{"formula": "MgGa₂GeN₄", "sg": "Pmm2", "case": "+2% biaxial strain in the (001) plane, indexed on the ordered cell", "xc": "GGA-PBEsol", "cell length a [Å]": 3.248, "unit cell dimension b [Å]": 6.614, "cell parameter along the c axis [Å]": 4.399}
{"formula": "SnAsSe3", "case": "sheet", "xc": "GGA-PBEsol", "cell length a [Å]": 6.859, "height difference Δz between the highest and lowest atoms [Å]": 3.537}
{"formula": "RuCuAl₄", "sg": "P4/mmm", "xc": "GGA-PBEsol", "cell length a [Å]": 4.102, "cell parameter along the c axis [Å]": 5.781, "ρ_calc [g/cm^3]": 4.653, "average nearest-neighbor distance ⟨d_NN⟩ [Å]": 2.506, "shortest interatomic distance [Å]": 2.505}
{"formula": "FePt2Ni", "sg": "P4/mmm", "xc": "GGA-PBEsol", "cell length a [Å]": 3.812, "cell parameter along the c axis [Å]": 3.634, "expt.": "a = 3.871, c = 3.635 Å (ferronickelplatinum)"}
{"formula": "Ge₂Si", "sg": "I-4m2", "case": "Sb on the Ge site (next to 4 Si), Sb doping level: 5%", "xc": "r²SCAN", "cell length a [Å]": 3.975, "cell parameter along the c axis [Å]": 16.85, "⟨d_NN⟩ (dopant site, 4-fold coordination) [Å]": 2.594, "ΔV_atom/V_atom [%]": 1.841}
{"formula": "4H-PbI₂", "xc": "PBE+D3(BJ)", "cell length a [Å]": 4.555, "cell parameter along the c axis [Å]": 14.01, "expt.": "a = 4.557, c = 13.958 Å (Cd(OH)Cl type (C27))"}
{"formula": "Pt₅S₃Se₇", "sg": "P3m1", "xc": "rev-vdW-DF2", "cell length a [Å]": 3.720, "cell parameter along the c axis [Å]": 24.82}
{"formula": "Ta₃Mo₃N₄", "sg": "P4mm", "xc": "GGA-PBEsol", "cell length a [Å]": 3.021, "cell parameter along the c axis [Å]": 12.51, "ρ_calc [g/cm^3]": 12.90, "average nearest-neighbor distance ⟨d_NN⟩ [Å]": 2.157, "shortest interatomic distance [Å]": 2.113}